Zr₃Ag₂AuAl₃ (No. 189), cell parameters taken from Zr₃Rh₂AuAl₃
functional: rMS-RPBEl
density of states within about 0.2 eV of the Fermi energy: 0.535 states/eV per atom